{"compound": "MoO2Cl adsorbed on Si-terminated hexagonal MoSi2(10-11)", "method": "rev-vdW-DF2", "shortest interfacial Mo–Si bond, adsorbate Mo to surface Si [Å]": 2.46, "nearest-neighbor distance from adsorbate Mo to surface Mo [Å]": 2.79, "shortest interfacial O–Si bond, adsorbate O to surface Si [Å]": 1.68, "shortest interfacial O–Mo bond, adsorbate O to surface Mo [Å]": 2.18, "intra-adsorbate Mo–Cl bond length [Å]": 2.28, "longest Mo-O bond length in the adsorbate [Å]": 1.98}